Formula	System	Functional	Remark	Result
S substituting for Si at the coincidence interface of C54 TiSi2(001) with Si-terminated 3C-SiC(111)	area per solute 0.59 nm², commensurate at 3:7 surface cells, twist angle of 10.7°, in-plane strains of 1.6% and 1% in SiC, lattice axes labelled a < b < c	RPBE	the same calculation in r2SCAN missed its lab check; an idealized interface, with no sites tried inside the SiC	Rice-Wang strengthening energy per solute atom (positive = strengthening, negative = embrittling), solute remaining on the TiSi$_2$ surface -1.14 eV
tantalum at the coincidence-lattice interface of copper (111) with the (0001) face of β-phase Si$_3$N$_4$	1 solute per 0.50 nm², 9:1 surface unit cell match, twist angle 0°, Si$_3$N$_4$ strain -0.3% and -0.3%	RPBE	the same calculation in r2SCAN missed its lab check; an idealized interface, with no sites tried inside the Si3N4; the fracture surfaces are metastable; the conductor would break within itself first; includes a transfer of charge that parted faces wouldn't have	Rice-Wang strengthening energy per solute atom (positive = strengthening, negative = embrittling), solute remaining on the Si$_3$N$_4$ surface -0.63 eV
rhenium at the Σ13 (431)[-111] symmetric tilt boundary of body-centered cubic Mo	1.01 nm² per solute atom	RPBE	only its sign in r2SCAN was checked against measurements	free-surface minus interface segregation energy per solute atom (Rice-Wang, negative = embrittling), with the most stable site on either fracture surface 0.23 eV
Co solute atom at the [001] symmetric tilt Σ5 (310) grain boundary in face-centred cubic Cu	0.81 nm² per solute atom	RPBE	only its sign in r2SCAN was checked against measurements	free-surface minus interface segregation energy per solute atom (Rice-Wang, negative = embrittling), with the most stable site on either fracture surface -0.12 eV